Calculated properties

Calculations on AgBiF4 in I4_1/amd, no. 141 with r2SCAN yield an electron band mass of 1.30 m_0.
Calculations on Cu2NiTaO6 in P1, no. 1 with r2SCAN+U shifted to the HSE06 gap yield a zero-frequency electronic refractive index of 2.88, a high-frequency dielectric constant of 8.28, a long-wavelength birefringence of 0.553, a birefringence at a wavelength of 589 nm of 0.935, a direct-transition absorption onset at α = 1 × 10⁴ cm⁻¹ of 1.77 eV and a theoretical E_onset − Eg of 0.07 eV.
With r2SCAN, we obtain for Y3TiPt12 in P4/mmm, no. 123 an electric field gradient Vzz at Ti of -1.04 ×10²¹ V/m², an asymmetry parameter η of the Ti EFG tensor of 0.00, a magnitude of CQ(Ti) of 6.21 MHz and a highest NQR transition frequency for Ti of 1.33 MHz.
With r2SCAN+rVV10, we obtain for NaAgPbCl4 in Imma, no. 74 a hull distance of 62 meV/atom, a cohesive energy Ec of 3.18 eV per atom, a mass density of 4.21 g/cm3 and a formation energy with SOC of -1.326 eV per atom.
Calculations on Tl2OsBr4F2 in C2/m, no. 12 with r2SCAN+rVV10 yield an electron effective mass along a direction 23° from [101] of 7.2 m_0, a b-axis electron effective mass of 10 m_0 and an electron effective mass along a direction 14° from [10−1] of 41 m_0.
Calculations on Mg3Au in P63/mmc with r2SCAN yield an interband imaginary permittivity ε″ at 0.5 eV of 37, an interband imaginary permittivity ε″ at 0.75 eV of 20, an interband imaginary permittivity ε″ at 1 eV of 21, an interband imaginary permittivity ε″ at 1.25 eV of 18, an interband imaginary permittivity ε″ at 1.5 eV of 28 and an interband imaginary permittivity ε″ at 2 eV of 23.
With r2SCAN+rVV10, we obtain for La2AuTe in R-3m, no. 166 an average volume of lanthanum atoms by Bader partitioning of 24.1 Å3, an average volume of gold atoms by Bader partitioning of 38.2 Å3 and an average volume of tellurium atoms by Bader partitioning of 41.9 Å3.
Calculations on BaRuOF4 in Pbcm with r2SCAN yield a band-gap shift per unit pressure of 9.8 meV/GPa, a theoretical dE_g/d ln V of -0.52 eV, a theoretical volume deformation potential of the minimum direct band gap of -0.43 eV, a d ln M/d ln V of 0.04 and a bulk modulus −V(∂P/∂V) of 53.1 GPa.
Calculations on Hf6NiRu5 in Immm, no. 71 with r2SCAN yield a modulus of the Ni atomic spin moment with SO coupling of 0.73 Bohr magnetons.
With r2SCAN+rVV10 shifted to the HSE06 gap, we obtain for PrAl3Br12 in P3_121, no. 152 (remark: 4f levels left out) a direct-transition absorption onset at α = 1 × 10⁴ cm⁻¹ of 4.62 eV, a theoretical E_onset − Eg of 0.00 eV, a direct-transition absorption onset at α = 10 × 10⁴ cm⁻¹ of 5.58 eV, an α_dir(589 nm) of 0.00 per μm and a theoretical maximum power conversion efficiency of a 0.5 μm thick solar cell from direct absorption of 0.0 %.
Calculations on YScAu2Ga2 in P-3m1, no. 164 with r2SCAN yield an interband imaginary permittivity ε″ at 0.5 eV of 23, an interband imaginary permittivity ε″ at 0.75 eV of 28, an interband imaginary permittivity ε″ at 1 eV of 27, an interband imaginary permittivity ε″ at 1.25 eV of 29, an interband imaginary permittivity ε″ at 1.5 eV of 22 and an interband imaginary permittivity ε″ at 2 eV of 17.
With r2SCAN+rVV10 shifted to the HSE06 gap, we obtain for C14H12BrClOS in P1, no. 1 a direct-transition absorption onset at α = 1 × 10⁴ cm⁻¹ of 4.52 eV, a theoretical E_onset − Eg of 0.04 eV, a direct-transition absorption onset at α = 10 × 10⁴ cm⁻¹ of 4.55 eV, an α_dir(589 nm) of 0.00 per μm and a theoretical maximum power conversion efficiency of a 0.5 μm thick solar cell from direct absorption of 0.0 %.
Calculations on NiIr4 in I4/m, no. 87 with r2SCAN yield a Ni 3d projected DOS at the Fermi level (states/eV per Ni atom) of 1.31 and an Ir 5d projected DOS at the Fermi level (states/eV per Ir atom) of 0.86.
Calculations on BaAs2Se4 in Cc, no. 9 with r2SCAN+rVV10 yield an electron mass 7° off the ab-plane normal of 0.78 m_0, an electron effective mass at 7° from the a axis of 1.9 m_0 and a b-axis electron effective mass of 4.4 m_0.
With r2SCAN, we obtain for Sr2IrZn3 in Fmmm, no. 69 an average volume of strontium atoms by Bader partitioning of 19.9 Å3, an average volume of iridium atoms by Bader partitioning of 33.6 Å3 and an average volume of zinc atoms by Bader partitioning of 23.5 Å3.
Calculations on NbIr in Pmma, no. 51 with r2SCAN yield a plasma frequency of 5.59 eV, an rms band velocity at the Fermi level of 5.05 ×10⁵ m/s, a product of resistivity and mean free path of 8.47 ×10⁻¹⁶ Ω m², an ωp,min of 4.64 eV, a max. plasma freq. of 6.25 eV and a ρ0λ along the best axis of 6.64 ×10⁻¹⁶ Ω m².